With rVV10, we obtain for LiC2N3 [Cmcm] a calculated band gap of 3.8 eV.

Calculations on wurtzite BeTe with HSE06 yield a calculated band gap of 2.9 eV. When BeTe (F-43m) is measured, the band gap is 2.8 eV (indirect).